## AlZnSr$_2$ (P2$_1$/m)
r2SCAN results
ΔE$_f$: -0.2 eV/atom

## ZrCu$_3$LiS$_4$ (P-43m)
r2SCAN results
ΔE$_f$: -0.9 eV/atom

## SnGa$_3$Pd$_4$La$_2$ (P-4m2)
r2SCAN results
ΔE$_f$: -0.9 eV/atom

## K$_3$HPo (Pm-3m)
r2SCAN+rVV10 results
ΔE$_f$: -0.8 eV/atom

## Hg$_3$OCl$_2$ (P-1)
r2SCAN+rVV10 results
ΔE$_f$: -0.6 eV/atom

## UNa$_4$Te$_5$ (I4/m)
r2SCAN+rVV10 results
ΔE$_f$: -0.9 eV/atom

## Pd$_3$Fe$_2$ (Cmcm)
r2SCAN results
ΔE$_f$: -0.1 eV/atom

## Pt$_{12}$CrTi$_3$ (P4/mmm)
r2SCAN results
ΔE$_f$: -0.8 eV/atom

## Ca2Zn3InGa4 (P-4m2)
r2SCAN results
ΔE$_f$: -0.4 eV/atom

## Dy2OS2 (Pnma)
r2SCAN results
ΔE$_f$: -3.0 eV/atom

## CoCu$_2$Rb$_3$F$_9$ (Cm)
r2SCAN+U results
ΔE$_f$: -2.5 eV/atom

## Ce3Pm4YN8 (R-3m)
r2SCAN results
ΔE$_f$: -1.7 eV/atom

## Ga$_2$CuMg$_3$Y$_3$ (P-62m)
r2SCAN results
ΔE$_f$: -0.5 eV/atom

## TcTlHBr$_6$ (P1)
r2SCAN+rVV10 results
ΔE$_f$: -0.6 eV/atom

## CuPt$_6$Co$_5$ (Cmmm)
r2SCAN results
ΔE$_f$: -0.1 eV/atom

## GaInPbF$_6$ (P312)
r2SCAN results
ΔE$_f$: -2.5 eV/atom